| compound | space group | case | method | mean density of states in a window of roughly ±0.2 eV centred on EF [states/eV per atom] |
|---|---|---|---|---|
| Y3C2 | R-3m | (11-20) surface, 7.2 Å film | AM05 | 0.368 |